MgBeTe2 [I-42d] by r²SCAN and r²SCAN+rVV10 (remark: signs depend on the cell's orientation) → electronic EO coefficient r63^el -1.17 pm/V, electronic EO coefficient r41^el -1.18 pm/V
Zn3GaRhO6 [R3m] by r2SCAN (remark: signs depend on the cell's orientation) → electronic EO coefficient r51^el -0.45 pm/V, electronic EO coefficient r13^el -0.37 pm/V, electronic EO coefficient r33^el 0.00 pm/V, electronic EO coefficient r22^el -0.08 pm/V